DFT results

We ran rev-vdW-DF2 on N$_2$H$_4$ adsorbed on F-precovered Ir(111) with 11.6 F atoms per nm² (1.03 nm² cell) and found that its shortest N-Ir distance (adsorbate N, surface Ir) is 2.11 Å, its r$_{max}$(N–H), adsorbate-internal bonds is 1.04 Å and its N–N bond length in the adsorbate is 1.48 Å.